DFT results

compound & space group & system & method & result \\
\hline
ordered Mg1.5Zn0.5VO4 & R-3m & - & r2SCAN & E_f -2.65 eV per atom \\
ScNbGe & - & (001) thin film, approximately 7 Å thick, indexed in the ordered unit cell, with As on the outermost Sc sites & HSE06 & mean density of states in a window of roughly ±0.2 eV centred on E_F 0.230 states/eV per atom \\
ordered Sr0.5Ca0.5N2 & C2 & Lu(Sr), 1 of 4 replaced & HSE06 & mean density of states in a window of roughly ±0.4 eV centred on E_F 0.334 states/eV per atom \\
MoRh2Co(100) slab & I4/mmm & 7.5 Å thick film & LDA & mean density of states in a window of roughly ±0.2 eV centred on E_F 1.402 states/eV per atom; spin polarisation near the Fermi level -20.87 %; highest spin moment of any atom 1.588 Bohr magnetons \\
PuIn & P4/mmm & - & PBEsol & magnetic moment per atom 2.83 μ_B/atom \\
MoP2 (molybdenum diphosphide) & Cmc21 & Y(Mo), 1 of 12 replaced & HSE06 & mean density of states in a window of roughly ±0.4 eV centred on E_F 0.157 states/eV per atom \\
SrPdInGa3 & Cmcm & - & PET-OMat-S (machine-learned potential) & volume per atom 21.7 Å³/atom \\
HfTi2N3 & P4/nmm & O(N) (next to 6 Ti), 1 of 24 replaced & HSE06 & mean density of states in a window of roughly ±0.4 eV centred on E_F 0.307 states/eV per atom \\